Relaxed structures from a DFT study of (CH3)3CNH2 adsorbed on Mo(110) precovered with 1.8 CH2CHCHCH2 per nm²

They can include metastable forms and reference structures, such as a clean host or a free molecule. Learned potentials proposed many of the starting structures, and made any amorphous part.

A slab (C12H23Mo64N), relaxed in rev-vdW-DF2 with the first 32 atoms held:
100
Lattice="10.9074 0 0 -3.6358 10.2836 0 0 0 25" pbc="T T F"
Mo 0 0 6
Mo 2.727 0 6
Mo 5.454 0 6
Mo 8.181 0 6
Mo -0.909 2.571 6
Mo 1.818 2.571 6
Mo 4.545 2.571 6
Mo 7.272 2.571 6
Mo -1.818 5.142 6
Mo 0.909 5.142 6
Mo 3.636 5.142 6
Mo 6.363 5.142 6
Mo -2.727 7.713 6
Mo 0 7.713 6
Mo 2.727 7.713 6
Mo 5.454 7.713 6
Mo 0.909 1.285 8.226
Mo 3.636 1.285 8.226
Mo 6.363 1.285 8.226
Mo 9.089 1.285 8.226
Mo 0 3.856 8.226
Mo 2.727 3.856 8.226
Mo 5.454 3.856 8.226
Mo 8.181 3.856 8.226
Mo -0.909 6.427 8.226
Mo 1.818 6.427 8.226
Mo 4.545 6.427 8.226
Mo 7.272 6.427 8.226
Mo -1.818 8.998 8.226
Mo 0.909 8.998 8.226
Mo 3.636 8.998 8.226
Mo 6.363 8.998 8.226
Mo 4.571 2.596 10.444
Mo -1.803 5.159 10.422
Mo 5.438 7.717 10.445
Mo 8.131 7.714 10.447
Mo 1.814 10.283 10.436
Mo 2.739 0.004 10.45
Mo 10.893 0.014 10.464
Mo -0.911 2.581 10.495
Mo 1.824 2.57 10.463
Mo 7.256 2.573 10.473
Mo 3.653 5.128 10.48
Mo 0.922 5.152 10.472
Mo 6.385 5.15 10.471
Mo -0.02 7.709 10.455
Mo 2.712 7.719 10.486
Mo 4.556 10.264 10.481
Mo -1.925 9.032 12.531
Mo 6.328 1.236 12.569
Mo 3.561 1.258 12.602
Mo 9.126 1.293 12.641
Mo 0.041 3.826 12.645
Mo 2.711 3.873 12.614
Mo 1.846 6.413 12.639
Mo 4.534 6.399 12.588
Mo -0.922 6.473 12.582
Mo 7.221 6.454 12.569
Mo 3.642 8.972 12.611
Mo 0.916 1.351 12.709
Mo 8.199 3.894 12.683
Mo 0.885 8.968 12.695
Mo 5.482 3.795 12.755
Mo 6.311 9.007 12.768
C 0.524 7.428 14.419
C -0.652 9.605 14.402
H -1.592 8.915 14.472
C 2.644 0.759 14.592
C 5.921 2.499 14.581
C 8.422 2.933 14.592
C 9.501 3.93 14.585
H -0.489 6.93 14.618
H 6.211 1.402 14.668
H 8.663 1.855 14.814
C 7.049 3.407 14.768
H -0.396 3.482 14.785
C 0.504 8.853 14.837
H 1.556 0.889 14.857
H 1.307 6.827 14.937
H 3.793 8.314 15.081
N 6.438 9.088 15.099
H 5.046 2.652 15.224
H -1.561 4.836 15.186
H 7.423 8.817 15.233
H 6.431 10.116 15.192
H 3.217 1.327 15.346
H 5.57 6.526 15.277
H 6.906 4.283 15.411
H 1.214 9.242 15.573
H 3.983 9.884 15.933
C 4.16 8.8 16.01
C 5.883 6.98 16.235
C 5.638 8.487 16.223
H 6.953 6.756 16.385
H 3.563 8.405 16.847
H 5.314 6.506 17.049
C 6.124 9.114 17.538
H 5.962 10.204 17.535
H 7.198 8.924 17.689
H 5.578 8.691 18.395

A slab (C12H23Mo64N), relaxed in rev-vdW-DF2 with the first 32 atoms held:
100
Lattice="10.9074 0 0 -3.6358 10.2836 0 0 0 25" pbc="T T F"
Mo 0 0 6
Mo 2.727 0 6
Mo 5.454 0 6
Mo 8.181 0 6
Mo -0.909 2.571 6
Mo 1.818 2.571 6
Mo 4.545 2.571 6
Mo 7.272 2.571 6
Mo -1.818 5.142 6
Mo 0.909 5.142 6
Mo 3.636 5.142 6
Mo 6.363 5.142 6
Mo -2.727 7.713 6
Mo 0 7.713 6
Mo 2.727 7.713 6
Mo 5.454 7.713 6
Mo 0.909 1.285 8.226
Mo 3.636 1.285 8.226
Mo 6.363 1.285 8.226
Mo 9.089 1.285 8.226
Mo 0 3.856 8.226
Mo 2.727 3.856 8.226
Mo 5.454 3.856 8.226
Mo 8.181 3.856 8.226
Mo -0.909 6.427 8.226
Mo 1.818 6.427 8.226
Mo 4.545 6.427 8.226
Mo 7.272 6.427 8.226
Mo -1.818 8.998 8.226
Mo 0.909 8.998 8.226
Mo 3.636 8.998 8.226
Mo 6.363 8.998 8.226
Mo 8.181 0.026 10.419
Mo 7.268 2.584 10.44
Mo 7.264 10.26 10.426
Mo 5.452 0.009 10.495
Mo -0.897 2.562 10.477
Mo 1.842 2.56 10.463
Mo 4.554 2.566 10.455
Mo 0.896 5.129 10.457
Mo 3.643 5.16 10.453
Mo 6.339 5.158 10.493
Mo 9.08 5.15 10.48
Mo -2.713 7.7 10.453
Mo 0.006 7.705 10.46
Mo 2.737 7.694 10.47
Mo 5.474 7.724 10.492
Mo -0.91 10.267 10.474
Mo 2.753 3.837 12.548
Mo 6.444 8.984 12.534
Mo 6.332 1.305 12.626
Mo 9.09 1.329 12.575
Mo 5.483 3.837 12.58
Mo -0.016 3.852 12.635
Mo 8.175 3.854 12.593
Mo -0.912 6.432 12.621
Mo 1.797 6.407 12.604
Mo -1.757 8.964 12.591
Mo 0.887 1.269 12.679
Mo 4.471 6.437 12.736
Mo 0.907 9 12.661
Mo 3.652 9.025 12.679
Mo 3.597 1.316 12.778
Mo 7.298 6.407 12.765
C 6.905 0.003 14.579
C 10.468 1.197 14.564
C 0.653 2.183 14.608
C 3.144 2.61 14.598
C 3.139 6.446 14.595
C 2.687 8.938 14.6
H 2.814 3.688 14.677
H 2.008 6.358 14.699
H 6.143 0.806 14.772
C 2.024 1.683 14.764
H 9.474 1.677 14.752
C 3.614 7.818 14.771
H 0.424 3.247 14.882
H 1.602 8.799 14.857
N 7.189 6.57 15.098
H 7.801 0.165 15.193
H 10.59 0.279 15.159
H -1.058 5.857 15.172
H 6.19 6.371 15.245
H 7.288 7.594 15.165
H 4.015 2.483 15.254
H 8.157 4.01 15.266
H 3.566 5.678 15.256
H 2.167 0.802 15.4
H 4.473 7.997 15.431
H -1.322 7.393 16.05
C -1.477 6.303 16.095
C 7.749 4.438 16.2
C 7.953 5.95 16.239
H 6.68 4.173 16.25
H -0.906 5.902 16.946
H 8.266 3.963 17.048
C 7.397 6.528 17.548
H 7.524 7.622 17.577
H 6.324 6.302 17.654
H 7.921 6.102 18.416

A slab (C12H23Mo64N), relaxed in rev-vdW-DF2 with the first 32 atoms held:
100
Lattice="10.9074 0 0 -3.6358 10.2836 0 0 0 25" pbc="T T F"
Mo 0 0 6
Mo 2.727 0 6
Mo 5.454 0 6
Mo 8.181 0 6
Mo -0.909 2.571 6
Mo 1.818 2.571 6
Mo 4.545 2.571 6
Mo 7.272 2.571 6
Mo -1.818 5.142 6
Mo 0.909 5.142 6
Mo 3.636 5.142 6
Mo 6.363 5.142 6
Mo -2.727 7.713 6
Mo 0 7.713 6
Mo 2.727 7.713 6
Mo 5.454 7.713 6
Mo 0.909 1.285 8.226
Mo 3.636 1.285 8.226
Mo 6.363 1.285 8.226
Mo 9.089 1.285 8.226
Mo 0 3.856 8.226
Mo 2.727 3.856 8.226
Mo 5.454 3.856 8.226
Mo 8.181 3.856 8.226
Mo -0.909 6.427 8.226
Mo 1.818 6.427 8.226
Mo 4.545 6.427 8.226
Mo 7.272 6.427 8.226
Mo -1.818 8.998 8.226
Mo 0.909 8.998 8.226
Mo 3.636 8.998 8.226
Mo 6.363 8.998 8.226
Mo 7.271 2.567 10.436
Mo 3.65 5.163 10.43
Mo 0.003 7.717 10.433
Mo 7.267 10.27 10.45
Mo 5.445 0.006 10.491
Mo 8.184 0.008 10.463
Mo 1.827 2.552 10.469
Mo 4.545 2.587 10.472
Mo 9.969 2.581 10.475
Mo -1.814 5.133 10.459
Mo 0.93 5.131 10.471
Mo 6.388 5.111 10.466
Mo 2.726 7.727 10.474
Mo 5.448 7.699 10.469
Mo 8.173 7.717 10.461
Mo -0.894 10.279 10.472
Mo 0.883 1.269 12.541
Mo 6.333 1.256 12.582
Mo 9.025 1.336 12.575
Mo 5.501 3.841 12.57
Mo -0.009 3.859 12.64
Mo -0.856 6.398 12.58
Mo 1.743 6.417 12.613
Mo 4.614 6.419 12.581
Mo 7.33 6.454 12.612
Mo -1.772 8.9 12.599
Mo 0.884 8.974 12.63
Mo 2.744 3.873 12.683
Mo 3.621 8.932 12.713
Mo 6.351 9.07 12.682
Mo 3.558 1.289 12.778
Mo 8.187 3.84 12.779
C 7.462 8.122 14.452
H 1.033 1.194 14.637
C 2.165 1.261 14.582
C 1.733 3.758 14.58
C 2.307 5.105 14.575
C 4.238 7.744 14.599
H 4.829 6.786 14.696
H 7.286 7.034 14.714
C 2.647 2.628 14.769
H 0.636 3.62 14.796
H 1.544 5.908 14.763
H -2.415 8.391 14.791
C 5.044 8.933 14.846
C 6.462 9.073 14.92
N 8.091 4.119 15.101
H 7.304 4.784 15.141
H 2.573 0.484 15.24
H 6.612 1.805 15.249
H 8.939 4.693 15.22
H 3.209 5.263 15.18
H 3.322 7.671 15.199
H 9.177 1.683 15.26
H 4.5 9.784 15.272
H 3.506 2.791 15.429
H 6.83 9.989 15.388
H 5.793 3.131 16.112
C 9.142 2.203 16.235
C 6.642 2.428 16.16
C 7.968 3.176 16.267
H -0.804 2.726 16.369
H 9.041 1.454 17.035
H 6.502 1.776 17.036
C 8.001 4.005 17.558
H 8.938 4.579 17.633
H 7.158 4.714 17.59
H 7.929 3.353 18.441

A slab (C12H23Mo64N), relaxed in rev-vdW-DF2 with the first 32 atoms held:
100
Lattice="10.9074 0 0 -3.6358 10.2836 0 0 0 25" pbc="T T F"
Mo 0 0 6
Mo 2.727 0 6
Mo 5.454 0 6
Mo 8.181 0 6
Mo -0.909 2.571 6
Mo 1.818 2.571 6
Mo 4.545 2.571 6
Mo 7.272 2.571 6
Mo -1.818 5.142 6
Mo 0.909 5.142 6
Mo 3.636 5.142 6
Mo 6.363 5.142 6
Mo -2.727 7.713 6
Mo 0 7.713 6
Mo 2.727 7.713 6
Mo 5.454 7.713 6
Mo 0.909 1.285 8.226
Mo 3.636 1.285 8.226
Mo 6.363 1.285 8.226
Mo 9.089 1.285 8.226
Mo 0 3.856 8.226
Mo 2.727 3.856 8.226
Mo 5.454 3.856 8.226
Mo 8.181 3.856 8.226
Mo -0.909 6.427 8.226
Mo 1.818 6.427 8.226
Mo 4.545 6.427 8.226
Mo 7.272 6.427 8.226
Mo -1.818 8.998 8.226
Mo 0.909 8.998 8.226
Mo 3.636 8.998 8.226
Mo 6.363 8.998 8.226
Mo 8.207 0.018 10.442
Mo 7.258 2.571 10.444
Mo 2.739 0.018 10.458
Mo -0.895 2.562 10.489
Mo 1.819 2.574 10.466
Mo 4.553 2.575 10.45
Mo 0.877 5.149 10.469
Mo 3.628 5.139 10.464
Mo 6.324 5.136 10.457
Mo 9.068 5.135 10.452
Mo -2.706 7.712 10.459
Mo -0.002 7.731 10.451
Mo 2.736 7.696 10.47
Mo 5.454 7.726 10.47
Mo -3.61 10.273 10.48
Mo 1.841 10.276 10.475
Mo 3.647 1.262 12.574
Mo 6.312 1.299 12.627
Mo 9.134 1.264 12.566
Mo 2.76 3.825 12.576
Mo 5.448 3.837 12.591
Mo 8.19 3.842 12.629
Mo 0.017 3.858 12.602
Mo 1.791 6.406 12.592
Mo 7.158 6.423 12.556
Mo -1.842 8.966 12.65
Mo 0.895 8.985 12.64
Mo -0.948 6.381 12.715
Mo 3.655 9.029 12.687
Mo 6.417 9.043 12.67
Mo 0.922 1.346 12.765
Mo 4.452 6.452 12.757
C -1.302 4.805 14.431
C 8.39 6.958 14.427
H 7.435 6.295 14.522
C 6.873 0.004 14.577
H 8.612 4.263 14.644
C 3.096 6.437 14.609
C -2.809 8.405 14.613
C 2.656 8.935 14.594
H 1.971 6.338 14.715
H 6.113 0.808 14.772
C 3.576 7.807 14.774
H 1.568 8.802 14.848
C -1.352 6.224 14.855
H 7.018 8.56 14.886
H -0.503 4.239 14.954
N 0.823 1.373 15.116
H 2.822 3.299 15.077
H 7.776 0.172 15.18
H -0.043 1.925 15.194
H 3.551 5.667 15.243
H 0.53 0.406 15.301
H 3.463 0.845 15.265
H 4.445 7.976 15.421
H -2.196 8.913 15.377
H -0.646 6.622 15.59
H 1.362 3.932 15.911
C 2.211 3.236 16
C 1.754 1.798 16.228
C 2.967 0.871 16.252
H -0.948 10.123 16.518
H 2.84 3.565 16.84
H 3.697 1.227 16.994
C 0.982 1.699 17.552
H 0.113 2.376 17.551
H 0.622 0.672 17.719
H 1.627 1.976 18.399
